crystal; symmetry; case; theory; result
PrCo2Ge2; I4/mmm; no spin; PBE; bulk elastic modulus 117 GPa
zirconium(III) chloride; No. 2; -; r2SCAN+rVV10; magnetization M 0.00 μB per atom
Ba2Fe3O7; R3m; -; r2SCAN+U; "site magnetic moment (max.) 3.67 μ_B; net magnetization 0.00 T; ferromagnetic stabilization energy relative to the lowest competing magnetic order -320 meV per magnetic atom"
Cs₃NaPb₈O₁₈; No. 166; -; r2SCAN+rVV10; volume per atom 20.6 A^3/atom